Simulation summary

crystal & space group & functional & remark & excess enthalpy over a mechanical mixture of R-3m Ba3W2O9 and R-3m Sr3W2O9 [meV/atom] \\
\hline
Ba2SrW2O9 & R-3m & SOGGA11 & doubtful: it includes the strain energy of another functional's geometry & -11.97 \\